| compound | space group | theory | result |
|---|---|---|---|
| CrTa2F12 | P-1 | r2SCAN+U+rVV10 | nearest-neighbour bond length d(Ta–F) 1.84 Å; nearest-neighbour bond length d(Cr–F) 2.00 Å |
| orthorhombic CoNiAs (cobalt nickel arsenide) | Amm2 | DFT (r2SCAN) | nearest-neighbour bond length d(Ni–As) 2.26 Å; nearest-neighbour bond length d(Co–As) 2.41 Å |